Simulation summary

When acetylacetone (enol) adsorbed on α-cristobalite SiO2(101) with 4.9 Si-CH3 per nm² (coverage 0.61 per nm², reacted: C6H11O2 (with CH3 from the surface, on Si), 1 O-H bond opened and 1 O-H bond formed) is calculated with rev-vdW-DF2//r2SCAN+rVV10 (remark: not checked against measurements; other products may be lower), the reactive adsorption energy from the gas (negative if exothermic) is -0.61 eV.
We ran ωB97M-V//r2SCAN+rVV10 on NF3 adsorbed on Si(111), with one H on each top Si atom (coverage 0.87 per nm², reacted: split into NF2 (on Si) and F (on Si), 1 F-N bond opened) (remark: not checked against measurements; other products may be lower) and found that its reactive adsorption energy from the gas (negative if exothermic) is -2.59 eV.
We ran r2SCAN+rVV10 on Hf(NMe2)4 adsorbed on aminated monoclinic HfO2(001), with 3.8 bridging NH2 and 3.8 bridging OH per nm² (coverage 0.95 per nm², reacted: HfC8H25N4 (with H from the surface, on N and O)) (remark: not checked against measurements; the surface is metastable, as it has a lower form; other products may be lower) and found that its reactive adsorption energy from the gas (negative if exothermic) is -2.02 eV.